First-principles data

ferroelectric LiNbO3 (space group R3c), neutral Nb vacancy by DFT (r2SCAN) → change of the net moment by a vacancy 1 μB
1:2 ordered perovskite Ba3CaNb2O9, neutral O monovacancy by DFT (r2SCAN) → change of the net moment by a vacancy 0.00 μB
YTa3N6 (space group P21/m), neutral N vacancy by DFT (r2SCAN) → change of the net moment by a vacancy 0.00 μB
Mg2Cd3Se5 (space group I-4m2), neutral Cd vacancy by r2SCAN+rVV10 → change of the net moment by a vacancy 0.00 μB
1T-ZrTe2 (space group P-3m1), neutral Zr monovacancy by DFT (r2SCAN) → change of the net moment by a vacancy 0.00 μB
intermetallic Ti2Pd9Bi (space group P4/mmm), neutral Pd monovacancy by DFT (r2SCAN) → change of the net moment by a vacancy 0.00 μB
Ca1 La1 Nb1 O6 Sr1 (space group Pc), neutral Nb monovacancy by DFT (r2SCAN) → change of the net moment by a vacancy 1 μB
Fe1 K1 O4 P1 (space group P2_1/c), neutral O monovacancy by r2SCAN+U → change of the net moment by a vacancy 0.00 μB
Ge1 In1 Se3 (space group P-31m), neutral Se monovacancy by HSE06+D3 → change of the net moment by a vacancy 0.00 μB
GaAl4As5 (space group Imm2), neutral Al vacancy by DFT (r2SCAN) → change of the net moment by a vacancy 2.88 μB
Mg2Cd2Te3Se (space group C2), neutral Te vacancy by DFT (r2SCAN) → change of the net moment by a vacancy 0.00 μB
gallium titanium oxide Ga2Ti7O6 (space group C2/m), neutral O monovacancy by DFT (r2SCAN) → change of the net moment by a vacancy 0.00 μB
As1 Cu1 Ge1 Te1 (space group Pmn2_1), neutral Te monovacancy by r2SCAN+rVV10 → change of the net moment by a vacancy 0.00 μB
strontium copper oxide SrCu2O2 (space group I4_1/amd), neutral Sr monovacancy by DFT (r2SCAN) → change of the net moment by a vacancy 1.95 μB
modified spinel Co2SiO4, neutral O monovacancy by DFT (r2SCAN) → change of the net moment by a vacancy 0.00 μB
barium yttrium indium selenide Ba2YInSe5 (space group Cmc2_1), neutral Se monovacancy by r2SCAN+rVV10 → change of the net moment by a vacancy 0.00 μB